monoclinic Ge₁₀Sn₃SiC₂ (Cm, monoclinic) by PET-MAD-S 1.6 (machine-learned potential) → bulk modulus 75 GPa